Task: estimate the DFT (r2SCAN) result for a free-standing 0.65 nm thick (0001) film of Os (P63/mmc) (3 atomic layers, with 7.7 N atoms/nm² adsorbed in an ordered layer on the top face).
Answer: N height above the topmost atom of the film 1.14 Å and d_min(N_ads–Os) 1.95 Å